With DFT-r2SCAN, we obtain for cleavage fracture on (111) planes in CdS [F4̄3m] (complementary Cd- and S-terminated surfaces, initial interplanar distance 2.54 Å at the cleavage plane) a traction at a rigid opening displacement of 1.4 Å of 8.33 GPa, a traction at a rigid opening displacement of 1.9 Å of 4.85 GPa, a traction at a rigid opening displacement of 2.6 Å of 2.43 GPa and a traction at a rigid opening displacement of 3.6 Å of 0.91 GPa.
With HISS, we obtain for a Mo atom occupying an Al lattice site in wurtzite AlN [P6₃mc] (spin-polarized, total moment 3 μB at charge state 0 and 4 μB at charge state -1, not the lowest-energy structure but a metastable one at charge state 0) (remark: such values missed their lab check) an energy released on relaxing charge state 0 from the equilibrium geometry of charge state -1 to its own of 0.79 eV, a Huang–Rhys factor in charge state 0, starting from the geometry of charge state -1 of 14, a ħΩ (charge 0, 0/-1 configuration coordinate) of 47 meV, an energy released on relaxing charge state -1 from the equilibrium geometry of charge state 0 to its own of 0.77 eV, a Huang–Rhys factor in charge state -1, starting from the geometry of charge state 0 of 15 and a ħΩ (charge -1, 0/-1 configuration coordinate) of 45 meV.
Calculations on interstitial H in zinc-blende InP [F-43m] (charge 0, spin 1/2, about C3v symmetry, nucleus: P with 1 H at 1.46 Å and 3 In at 2.57 Å, 3.02 Å from the atom with the most spin) with DFT-HSE06 (remark: this charge is never the stable one) yield a Voronoi spin population of the atom of 0.083 electrons, a s-orbital spin population in the atom's PAW sphere of 0.012 electrons, a PAW-sphere p spin population of the atom of -0.021 electrons and a d-orbital spin population in the atom's PAW sphere of 0.027 electrons.
Calculations on the band of the antisymmetric C-H stretch of CH3 bonded to Si (the lower in wavenumber of 2 such; 4 modes per cell) at the reacting site after the step SiMe3(NMe2) → SiMe3* + NMe2* on adsorbate-free Al(111) (cell area 1.1 nm²) with rev-vdW-DF2 (remark: not checked against measurements; the product may have lower forms) yield an out-of-plane IR intensity per cell of 17 km/mol.
Calculations on an O atom (of a hydroxyl; neighbours In at 2.27 Å (which has 5 O), In at 2.39 Å (6 O), In at 2.43 Å (6 O); H at 0.976 Å; 0.98 Å from the defect) at interstitial H (charge +1; as a hydroxyl; nearest metals In at 2.4 Å, In at 2.5 Å, In at 2.6 Å, In at 2.8 Å and In at 3.3 Å) in amorphous oxide of In and Zn in the atomic ratio 5:1 (smeared by 1 eV, energy axis anchored to the peak position measured for ZnO) with r²SCAN with half a core hole (remark: such values missed their lab check; a learned potential made the glass) yield a X-ray absorption onset E_onset at the O K edge (0.25 Mb criterion) of 532.86 eV, a spectral centroid E_c of the oxygen K-edge absorption in the range 528 to 548 eV of 539.33 eV, an O K-edge XAS peak position (1st of 2 peaks) of 534.5 eV and an O K-edge XAS peak position (peak 2 of 2) of 538.9 eV.
With HSE06 (relaxed in HSE06) + transition-state theory with r²SCAN prefactors, we obtain for interstitial H in amorphous In-Mg-O with an In/Mg atomic ratio of 5/1 (site-averaged value) (remark: a learned potential made the glass; not checked against measurements) a common logarithm of the proton jump frequency in s⁻¹ from one O to another over the lowest barrier, charge state +1, at 100 °C of 5.8 and a common logarithm of the proton jump frequency in s⁻¹ from one O to another over the lowest barrier, charge state +1, at 250 °C of 7.8.
Calculations on the etch step (*Ge)SiH2F + HCl(g) → *GeH + SiH2ClF(g) (HCl breaking the last Si-Ge back bond) on hydrogen-terminated germanium (111) with one Ge-H bond per top-layer atom (1.25 nm² surface cell) with r²SCAN+rVV10 yield a Δμ_z per cell (TS − initial surface, z pointing out of the surface) of -0.20 e Å, a transition-state Hirshfeld charge of the reacting germanium atom of 0.05 e, a transition-state Hirshfeld charge of the reacting silicon atom of 0.35 e, a transition-state Hirshfeld charge of the reacting chlorine atom of -0.18 e, a transition-state Hirshfeld charge of the reacting hydrogen atom of -0.02 e and a Δμ_⊥ per cell (outward positive, post-step minus pre-step surface, any gas product gone) of 0.07 e Å.
Calculations on an O atom (bonded to 1 In and 3 Zn; 3.92 Å from the defect) at an O vacancy (charge +2; the missing O was bonded to 2 In and 2 Zn; nearest metals Zn at 2.2 Å, Zn at 2.7 Å, In at 2.8 Å, In at 3.0 Å and Zn at 3.1 Å) in amorphous oxide of In and Zn in the atomic ratio 1:2 with DFT-r2SCAN (remark: not checked against measurements; a learned potential made the glass; without the cell's charged background, about 0.2 eV higher per unit of positive charge; with the core hole its sign may differ) yield an initial-state O 1s core-level shift (CLS) from the mean O binding energy in the defect-free film of -0.12 eV and an initial-state O 1s core-level binding energy shift relative to the same atom in the defect-free structure of -0.13 eV.
Calculations on diffusion of the Al self-interstitial in bulk RuAl with DFT-r2SCAN (remark: this method missed its lab check; the defect's lowest form includes an antisite, and might come apart; a path might leave an antisite behind) yield a migration energy barrier of 0.53 eV.
Calculations on a Zr–La defect pair (Zr_Al–La_Al) in corundum (Al₂O₃) (charge +2, spin 1/2, about C1 symmetry, nucleus: O with 4 Al at 1.85 to 1.97 Å, 2.58 Å from the atom with the most spin) with DFT-HSE06 yield an oxygen-17 hyperfine interaction tensor eigenvalue closest to zero of 1.31 MHz, a ¹⁷O principal hyperfine coupling constant (middle by magnitude) of 1.34 MHz, an oxygen-17 hyperfine interaction tensor eigenvalue farthest from zero of -13.2 MHz and an A_iso^core(¹⁷O) of 3.80 MHz.
Calculations on the band of the C-C stretch of CH bonded to two C and Co (the lower in wavenumber of 2 such; one mode per cell) at the reacting site after the step CoCp(CO)2 → Co(C5H5)(CO)* + CO* on bare Ir(111) (1.0 nm² cell) with rev-vdW-DF2 (remark: the product may have lower forms) yield an average length of the bonds undergoing the stretching vibration of 1.430 angstrom.
Calculations on the aqueous oxidation of the Si-Si bond of SiH3-SiH3 (a cluster model of silicon) by Cl2 (3 further explicit waters, etchant at 1 mol/L, one-step oxidation) with r²SCAN-D4/SMD//B3LYP-D4 (remark: this method missed its lab check; the change with temperature is unreliable) yield a log10 of the per-bond transition state theory rate in s⁻¹ at 80 °C in 1 M etchant of 0.1.
With r²SCAN with a full core hole, we obtain for an O atom (neighbours Ga at 1.86 Å (which has 5 O), In at 2.09 Å (5 O), In at 2.10 Å (5 O)) in amorphous oxide of In and Ga in the atomic ratio 1:2 (quenched, defect-free, sample ID 3, 1 eV broadening applied, energy calibrant: measured ZnO peak) (remark: not checked against measurements; a learned potential made the glass) an oxygen K-edge photoabsorption cross section at peak 1 of 4 of 0.80 Mb, an O K-edge XAS peak cross-section (peak 2 of 4) of 1.00 Mb, a peak absorption cross section σ_peak at the oxygen K edge (3rd peak out of 4) of 0.71 Mb and an O K-edge absorption cross section at the 4th of 4 peaks of 0.39 Mb.
Calculations on the aqueous oxidation of the Si-H bond of Si(SiH3)2F-H (a cluster model of silicon) by H2O2 with HCl (3 further explicit waters, etchant at 1 mol/L, its parts already together, multistep oxidation) with DLPNO-CCSD(T)/CBS//B3LYP-D4 plus ωB97M-V/SMD solvation (remark: this method missed its lab check) yield an overall free-energy barrier ΔG‡ (25 °C, largest climb from the reactants or any earlier minimum) of 114.8 kJ/mol and a log₁₀(k_TST/s⁻¹) per bond (25 °C, [preassociated etchant] = 1 M) of -7.3.
Calculations on vacancy-mediated migration of Fe in NiSi₂ [Fm3̄m] (replacing nickel, with a nickel-site vacancy as its partner) with DFT-r2SCAN (remark: not checked against measurements) yield a solute–vacancy binding enthalpy at 0 K (positive when the pair is bound) of -0.01 eV.
With r²SCAN on r²SCAN+rVV10 geometries, we obtain for a surface Ti atom (bonded to 5 N, and to O of the adsorbate; level with the adsorbate-free surface's top heavy atom) beside the adsorbed product of the step CoCp(CO)2 → Co(C5H5)(CO)* + CO* on bare TiN(100) (coverage 0.86 per nm²) (remark: the product may have lower forms) an initial-state Bader charge of Ti (no core hole) of 1.91 e and a Ti Bader charge (core-hole state, incl. hole charge) of 1.54 e.
Calculations on an O atom (neighbours Zn at 1.91 Å (which has 4 O), Zn at 1.93 Å (3 O), Zn at 2.16 Å (4 O), In at 2.22 Å (6 O); 2.67 Å from the defect) at an O vacancy with one H 2.3 Å away (charge 0; as H on metal; the missing O was bonded to 1 In and 3 Zn; the metals nearest to the vacant site are Zn at 1.7 Å, Zn at 1.8 Å, Zn at 1.8 Å, In at 2.3 Å and Ga at 3.6 Å) in amorphous In-Ga-Zn oxide (In:Ga:Zn = 1:1:4) with HSE06 on r²SCAN geometries (remark: a learned potential made the glass; it may ionize in a larger cell; this form is never the stable one in HSE06) yield a s-orbital spin population in the atom's PAW sphere of 0.001 electrons and an atomic p spin population (PAW sphere) of 0.040 electrons.
With DFT-r2SCAN, we obtain for Al on Zr's site near the interface of amorphous ZrO2 on amorphous Al2O3 (1.3 Å into the amorphous ZrO2 from interface 1, at a site bonded to 7 O) (remark: one site in one model; a metastable level in HSE06; involves a charge at which the stack's own anions bond to each other; not converged with the cell's size; the same calculation in HSE06 missed its lab check) a thermodynamic transition level ε(+1/0) relative to the valence band maximum of amorphous ZrO₂ of 1.46 eV.
With r²SCAN+rVV10, we obtain for the ligand transfer F* + AlH(CH3)2 → H* + AlF(CH3)2, which hands H to a top Ga atom (originally bonded to 5 F) on GaF3(01-12) at its fivefold site (2.01 nm² cell) (remark: the saddle covers only a later part of the step; the saddle may be that of another motion) a ΔE_ZPE for the forward barrier, taken from the beginning of the path of -0.01 eV and a ZPE correction to the transition-state energy (vs. separated reactants) of 0.10 eV.
Calculations on a Zn atom (bonded to 4 O and 1 H; to 5 O without the defect; 1.93 Å from the defect) at an O vacancy holding two H (charge 0; as two H on metals; the missing O was bonded to 2 Ga and 2 Zn; nearest metals Zn at 1.9 Å, Ga at 2.0 Å, Ga at 2.1 Å, Zn at 2.4 Å and Zn at 3.4 Å) in In-Ga-Zn oxide (amorphous, 1:3:2 metal atomic ratio) with HSE06 on r²SCAN geometries (remark: such values missed their lab check; a learned potential made the glass) yield a nuclear quadrupole coupling constant C_Q of ⁶⁷Zn of -13.4 MHz.
With r²SCAN+rVV10, we obtain for the band of the rock of CH3 bonded to Si (mixed with the antisymmetric Si-C stretch of CH3 bonded to Si; the 2nd highest in wavenumber of 3 such; 2 modes per cell) at the reacting site before the step O-SiMe3* + MoO2Cl2 → O-MoO2Cl* + SiMe3Cl (earlier: SiMe3(NMe2) binds at O-H and loses NMe2 as HNMe2) on α-cristobalite SiO₂(101) with a single-silanol density of 4.9 nm⁻² (cell area 1.6 nm²) (remark: such values missed their lab check in r2SCAN+rVV10) a mean harmonic wavenumber weighted by IR intensity of 763 cm-1 and a harmonic freq. (deuterated, H → D) of 622 cm-1.
With DFT-HSE06, we obtain for Nb on Zr's site next to interstitial H in monoclinic ZrO2 [P21/c] (charge +1, spin 1/2, about C1 symmetry, nucleus: Nb with 7 O at 2.05 to 2.21 Å and 1 H at 2.34 Å, part of the defect and with the most spin) (remark: transition-metal guests' couplings missed their lab check; much of the isotropic part may be the PAW potential's error; the PAW potential put a test molecule's isotropic part far off; the orbital term is left out, and may be large) a smallest-magnitude ⁹³Nb A-tensor eigenvalue of -133 MHz, a principal component of A(⁹³Nb) with the second-largest absolute value of -183 MHz, a principal component of A(⁹³Nb) with the largest absolute value of -464 MHz and an A_iso,core(⁹³Nb) of -48.9 MHz.
With LC-ωPBE-D3(BJ)/SMD//B3LYP-D4, we obtain for aqueous-phase scission of the germanium–silicon bond in Ge(SiH₃)₂(OH)-SiH₃ (a molecular model for SiGe) by the NH₂O⁻ ion (with 3 extra explicit water molecules and 1 M etchant, via an associative route) (remark: this method missed its lab check; ωB97M-V's barriers for Ge and SiGe are far above those from measured etch rates) an overall free-energy barrier ΔG‡ (25 °C, largest climb from the reactants or any earlier minimum) of 103.7 kJ/mol and a log10 of the per-bond transition state theory rate in s⁻¹ at 25 °C in 1 M etchant of -5.4.
With r²SCAN+rVV10 with HSE06 band edges, we obtain for B on Sb's site in stibnite Sb2S3 [Pnma] (on the 4c site with 6 S neighbours at a mean 2.84 Å) (remark: a lower state may be missing) a (0/-2) charge transition level above the VBM of 1.45 eV and a (0/-2) charge transition level below the CBM of 0.38 eV.
With DFT-HSE06, we obtain for a N–In defect pair (N_O–In_Zn) in wurtzite ZnO [P6₃mc] (charge +1, spin 1/2, about C1 symmetry, nucleus: O with 4 Zn at 1.97 to 1.99 Å, 3.14 Å from the atom with the most spin) a ¹⁷O isotropic hyperfine coupling constant of -8.21 MHz, a ¹⁷O anisotropic hfi parameter (A∥ − a)/2 of -5.95 MHz, an oxygen-17 quadrupole coupling constant (QCC) of 0.34 MHz, a η_Q of 0.85, a Voronoi spin population of the atom of 0.033 electrons and a s-orbital spin population in the atom's PAW sphere of 0.001 electrons.
Calculations on the band of the bend of OH bonded to two Zn (one mode per cell) at the reacting site after the step O-H* + O-MoO2Cl* → (O)2MoO2* + HCl (earlier: MoO2Cl2 binds at O-H and loses Cl as HCl) on amorphous InGaZnO4 with 6.9 OH per nm² (1.2 nm² cell) with DFT-PBEsol (remark: not checked against measurements; one small patch, and a learned potential made the glass; the product may have lower forms; rough, from few k-points) yield an integrated IR absorption intensity per cell, summed over both in-plane polarisations of 170 km/mol.
With ωB97M-V/SMD//B3LYP-D4, we obtain for the first intermediate in the aqueous cleavage of the Si-O bond of Si(OSiH3)(OH)2-OH (a cluster model of SiO2) by HF with HCl (3 further explicit waters, etchant at 1 mol/L, its parts already together, associative path; at this point: adduct) a Wiberg bond order between the central Si and the leaving O of 0.73, an IAO partial charge of the central Si of 1.93 e, a leaving O atom charge (IAO) of -0.91 e and a Wiberg bond index of the newly formed Si–F bond of 0.51.
Calculations on the reaction Ti(CH3CH(CH3)O)4* + H* → Ti(CH3CH(CH3)O)3* + CH3CH(CH3)OH* on Si/Ti-terminated C54-TiSi2(131) (axes a < b < c) with r²SCAN+rVV10//rev-vdW-DF2 (remark: the same calculation in rev-vdW-DF2 missed its lab check; the saddle is only one stage's, and another may be higher; DFT didn't follow the whole path) yield a transition-state energy relative to the separately adsorbed reactants of 1.49 eV.
With BEEF-vdW on rev-vdW-DF2 geometries, we obtain for an ordered monolayer of the thiol C12H26S (R-SH → RS* + ½ H2, R = dodecyl) on bare Re(0001) (3.81 molecules per nm², 1 per cell) (remark: not checked against measurements) a monolayer formation energy per molecule from the uncoated substrate and the vapor (negative values favorable) of -2.48 eV and a substrate workfunction (WF) before SAM deposition of 5.24 eV.
With r²SCAN+rVV10, we obtain for the reaction Si-O + HBr → Si-Br + H-O of one molecule with one Si-O bond in B- and P-doped silica glass with B:P:Si = 3:2:14 (simulated as Si₂₈B₆P₄O₇₅) (one 1.63 Å bond taken as typical, in a 141° Si–O–Si linkage with 4 O on the attacked Si and 2 Si on the leaving-group O, on reaching the transition state) (remark: the glass is a bond-switching model) a Bader effective charge of the Si being attacked of 3.18 e, a net Bader charge on the departing O of -1.54 e, a Bader charge of the bromine from the molecule of -0.60 e and an AIM charge on the hydrogen atom being transferred of 0.58 e.
With PBEsol on r²SCAN geometries, we obtain for Mn migration by the vacancy mechanism in HfB2 [P6/mmm] (on Hf's site, paired with a vacancy of Hf) (remark: not checked against measurements; activation energies built on it missed their lab check) a migration barrier within the (001) plane of 5.40 eV, an upper bound on the migration barrier for three-dimensional diffusion of 8.84 eV and a highest transition-state energy among the impurity hops, referenced to the ground-state impurity–vacancy complex of 2.68 eV.
With LC-ωPBE-D3(BJ)/SMD//B3LYP-D4, we obtain for Ge–Si bond oxidation by aqueous H₂O₂/HF in the GeH(SiH₃)(OH)-SiH₃ cluster model of SiGe (3 more H2O in the explicit shell, preassociated etchant at 1 mol/L, alternative to the lowest route, oxidation via several elementary steps) (remark: this method missed its lab check; ωB97M-V's barriers for Ge and SiGe are far above those from measured etch rates) an overall free-energy barrier ΔG‡ (25 °C, largest climb from the reactants or any earlier minimum) of 102.7 kJ/mol.